Computed values

r2SCAN gives calcium lanthanum cadmium silicide (CaLaCd2Si2) in #44 (remark: doubtful: the cell and its end members may not have kept one structure) an excess enthalpy over a mechanical mixture of P63/mmc LaCdSi and P63/mmc CaCdSi of 23.54 meV/atom.